DFT results

Co$_{3}$Fe$_{5}$NiPd (110) surface (P4mm, #99), film thickness 7.6 Å
functional: r²SCAN
N(E) within ~0.2 eV of E$_{F}$: 0.570 states/eV per atom
largest on-site spin moment: 3.315 Bohr magnetons

MnRhZr$_{2}$, (110)-oriented film, approx. thickness 11 Å, Ni instead of the outermost Mn
functional: HSE12
N(E) within ~0.2 eV of E$_{F}$: 0.282 states/eV per atom

B$_{4}$V$_{3}$ (010) surface (Immm, #71), film thickness 7.5 Å
functional: HSE
N(E) within ~0.2 eV of E$_{F}$: 0.358 states/eV per atom

AsGa$_{2}$InN$_{2}$ (100) surface (Imm2, #44), film thickness 5.2 Å
functional: GGA-PBEsol
N(E) within ~0.2 eV of E$_{F}$: 0.110 states/eV per atom

GaHfV (100) surface (P4/nmm, #129), film thickness 3.7 Å
functional: HISS
N(E) within ~0.2 eV of E$_{F}$: 0.806 states/eV per atom

CoPd (P-3m1), (10-10) surface, 6.8 Å film
functional: WC
N(E) within ~0.2 eV of E$_{F}$: 1.388 states/eV per atom
spin polarisation near the Fermi level: -51.93 %
largest on-site spin moment: 1.933 Bohr magnetons

Ag$_{2}$Ga$_{2}$Zn$_{3}$ (100) surface (C2/m, #12), film thickness 4.3 Å
functional: GGA-PBEsol
remark: doubtful
N(E) within ~0.2 eV of E$_{F}$: 0.449 states/eV per atom

B$_{3}$FeMn (001) surface (Cmcm, #63), film thickness 8.8 Å
functional: HSE
N(E) within ~0.2 eV of E$_{F}$: 0.215 states/eV per atom
spin polarisation near the Fermi level: -0.42 %
largest on-site spin moment: 3.411 Bohr magnetons

Ta$_{4}$W, (100)-oriented film, t$_{film}$ ≈ 7 Å, surface ∥ parent {210}_cubic
functional: HISS
N(E) within ~0.2 eV of E$_{F}$: 0.664 states/eV per atom

Ge$_{3}$Te$_{4}$, (001)-oriented film, ~12 Å thick
functional: GGA-PBEsol
N(E) within ~0.2 eV of E$_{F}$: 0.359 states/eV per atom

Rh$_{2}$Ta (101) surface (I4$_{1}$/amd, #141), film thickness 7.6 Å
functional: GGA-PBEsol
N(E) within ~0.2 eV of E$_{F}$: 0.725 states/eV per atom

AgIn$_{2}$Sc$_{3}$ (10$\bar{1}$0) surface (P$\bar{3}$m1, #164), film thickness 12.8 Å
functional: GGA-PBEsol
N(E) within ~0.2 eV of E$_{F}$: 0.972 states/eV per atom